Calculated properties

1. (101) α-cristobalite SiO2 bearing 4.9 NH2 groups per nm², etch step (*O)SiF3 + HF(g) + HF(g) → *OH + HF(g) + SiF4(g) (HF breaking the last Si-O back bond, with a second HF as the proton's relay; once the site has reacted with 2 HF), simulation box with 1.63 nm² in-plane area: HSE06-D3(BJ)//r2SCAN+rVV10 with a ωB97M-V cluster correction (remark: not checked against measurements; a proton is already shared or passed in the adsorbed state; other bonds change too; the surface is metastable, as it has a lower form) total adsorption energy of the two co-adsorbed reactants (negative for exothermic adsorption) -1.40 eV
2. β-Si3N4(0001) with 6.0 NH2 and 6.0 NH per nm², etch step (*N)SnF3 + HF(g) + H2O(g) → *NH + H2O(g) + SnF4(g) (HF breaking the last Sn-N back bond, with H2O as the proton's relay; once the site has reacted with 2 HF; Sn in place of the reacting Si atom; the site also has a dative bond to *NH; the site also has a dative bond to *NH2), 1.50 nm² cell: HSE06-D3(BJ)//r2SCAN+rVV10 (remark: not checked against measurements; a proton is already shared or passed in the adsorbed state) total adsorption energy of the two co-adsorbed reactants (negative for exothermic adsorption) -1.37 eV
3. bixbyite In2O3(111) fluorinated to 10.1 F nm⁻², etch step *InF3 + *O + HF(g) + H2O(g) → *InF3-F + *O-H + H2O(g) (HF splitting its H-F bond over InF3 and O, with H2O as the proton's relay), at a site with one In that starts bonded to O at 2.09, O at 2.17, O at 2.29, F at 2.11, F at 2.16 and F at 2.24 Å, 1.78 nm² cell: HSE06-D3(BJ)//r2SCAN+rVV10 (remark: not checked against measurements; the surface has many forms, and lower ones may exist) total adsorption energy of the two co-adsorbed reactants (negative for exothermic adsorption) -1.90 eV
4. (100) germanium with a 2×1 dimer reconstruction and every dimer atom singly H-terminated, etch step (*Ge)2Ge(OH)2 + H2O(g) + H2O(g) → (*Ge)Ge(OH)3 + *GeH + H2O(g) (H2O breaking the Ge-Ge back bond, with a second H2O as the proton's relay; once the site has reacted with 1 H2O), simulation box with 1.28 nm² in-plane area: r2SCAN+rVV10 (remark: not checked against measurements) total adsorption energy of the two co-adsorbed reactants (negative for exothermic adsorption) -1.09 eV, reaction energy ΔE_r (free reactants → free products) 0.17 eV, ΔE_rxn from isolated reactants to adsorbed products (before desorption) -0.20 eV, desorption energy E_des of the volatile product 0.37 eV
5. slab of Si0.5Ge0.5(100) with OH and H bonded to the Si and Ge atoms of each dimer, respectively, on alternating sides of the row, etch step (*GeH)(*Si)2Si(OH) + HF(g) + HF(g) → (*Si)2SiF(OH) + *GeH2 + HF(g) (HF breaking the Si-Ge dimer bond, with a second HF as the proton's relay), target Si bound before the step to O at 1.66 Å, Ge at 2.47 Å and two Si neighbours at 2.35 and 2.36 Å, 2.47 Å bond severed, in-plane cell area 1.22 nm²: HSE06-D3(BJ)//r2SCAN+rVV10 (remark: not checked against measurements; one random arrangement of the alloy) total adsorption energy of the two co-adsorbed reactants (negative for exothermic adsorption) -1.33 eV, reaction energy ΔE_r (free reactants → free products) -1.32 eV, energy of reaction for the most favourable site examined, with reactants and products at infinite separation -1.37 eV, ΔE_rxn from isolated reactants to adsorbed products (before desorption) -1.72 eV, desorption energy E_des of the volatile product 0.41 eV
6. (OH + H)/GaN(10-10) (1 OH per top Ga site, 1 H per top N site), etch step *Ga + *OH + HF(g) + NH3(g) → *Ga-F + H2O(g) + NH3(g) (HF turning OH into H2O, with NH3 as the proton's relay), simulation box with 0.99 nm² in-plane area: RPBE//r2SCAN+rVV10 (remark: not checked against measurements) total adsorption energy of the two co-adsorbed reactants (negative for exothermic adsorption) -0.53 eV, reaction energy ΔE_r (free reactants → free products) -0.33 eV, energy of reaction for the most favourable site examined, with reactants and products at infinite separation -0.33 eV, ΔE_rxn from isolated reactants to adsorbed products (before desorption) -0.35 eV, total desorption energy of the two gaseous products 0.02 eV
7. amorphous Si2N2O with 1.7 NH2, 3.4 OH and 3.4 NH per nm², etch step (*N)(*O)2Si(OH) + H2O(g) + H2O(g) → (*O)2Si(OH)2 + *NH + H2O(g) (H2O breaking the Si-N back bond, with a second H2O as the proton's relay), at the Si that starts bonded to O at 1.62, O at 1.63, O at 1.63 and N at 1.71 Å, whose 1.71 Å bond breaks, 1.18 nm² cell: RPBE//r2SCAN+rVV10 (remark: not checked against measurements; one patch of a glass that a learned potential made; one site of one small amorphous model; the surface is metastable, as it has a lower form) total adsorption energy of the two co-adsorbed reactants (negative for exothermic adsorption) -0.51 eV, energy of reaction for the most favourable site examined, with reactants and products at infinite separation 0.44 eV
8. GaAs(110) whose top Ga and As atoms carry one OH and one H respectively, etch step *Ga + *AsH + HF(g) + H2O(g) → *Ga-F + *AsH-H + H2O(g) (HF splitting its H-F bond over Ga and AsH, with H2O as the proton's relay), periodic surface cell, 1.35 nm² in area: r2SCAN+rVV10 (remark: not checked against measurements; the surface is metastable, as it has a lower form) total adsorption energy of both molecules before reaction, negative if bound -1.42 eV, reaction energy ΔE = E(separated products) − E(separated reactants) -0.24 eV